DFT results

Formula  System  Method  Remark  Bond length d(Ru-H) [Å]  Bond length d(Ru-O) [Å]  Shortest Ru-Ru bond distance [Å]  d_max(Ru–Ru) [Å]  Surface–adsorbate Ru–O bond length [Å]
0.25 ML O(hcp)/Ru(0001)-(2×2)  surface Ru atom (bonded to H, O and 9 Ru, and to O of the adsorbate; 1.0 Å below the adsorbate-free surface's top heavy atom) beside the adsorbed product of the step H2O → OH* + H* (H2O dissociates at a bond to H), surface concentration Γ = 0.99 nm⁻²  r2SCAN+rVV10  the product may have lower forms  1.84  2.05  2.58  2.88  2.15